Calculated properties

Within r2SCAN+U, Ag2 O4 V1 (P-1) is found to have a calculated band gap of 0.32 eV.